Simulation summary

c-silicon, nearest-neighbor Vac_Si–Zn_Si pair, global-minimum configuration found for each charge state
functional: HSE
relaxation volume (charge -1, Fermi level at the valence band top): -23.7 Å³
relaxation volume (charge -1, Fermi level at the conduction band bottom): -20.8 Å³
slope of the formation energy with tensile biaxial strain in the (001) plane (charge -1, Fermi level at the valence band top, minimum over orientations): 173 meV/%
slope of the formation energy with tensile biaxial strain in the (001) plane (charge -1, Fermi level at the valence band top, maximum over orientations): 200 meV/%
slope of the formation energy with tensile strain under uniaxial stress along [110] (charge -1, Fermi level at the valence band top, minimum over orientations): 16 meV/%
slope of the formation energy with tensile strain under uniaxial stress along [110] (charge -1, Fermi level at the valence band top, maximum over orientations): 146 meV/%

hexagonal lanthanum oxide (P3̄m1), nearest-neighbor Oᵢ–Si_La pair, global-minimum configuration found for each charge state
functional: DD-r²SCAN
remark: not checked against measurements
relaxation volume (charge +2, Fermi level at the valence band top): 8.7 Å³
relaxation volume (charge +2, Fermi level at the conduction band bottom): 9.6 Å³

monoclinic HfO2 (P21/c), interstitial O, in its lowest form at each charge
functional: r²SCAN
remark: not checked against measurements
relaxation volume (charge 0): 3.2 Å³
slope of the formation energy with tensile biaxial strain in the (001) plane (charge 0): -31 meV/%
slope of the formation energy with tensile strain under uniaxial stress along [100] (charge 0): 2 meV/%

wurtzite aluminum nitride (P6₃mc), nearest-neighbor Ge_Al–B_Al pair, global-minimum configuration found for each charge state
functional: HSE
remark: not checked against measurements
relaxation volume (charge +1, Fermi level at the valence band top): -9.8 Å³
relaxation volume (charge +1, Fermi level at the conduction band bottom): -2.8 Å³
slope of the formation energy with tensile biaxial strain in the (001) plane (charge +1, Fermi level at the valence band top): 304 meV/%
slope of the formation energy with tensile strain under uniaxial stress along [100] (charge +1, Fermi level at the valence band top, minimum over orientations): 104 meV/%
slope of the formation energy with tensile strain under uniaxial stress along [100] (charge +1, Fermi level at the valence band top, maximum over orientations): 115 meV/%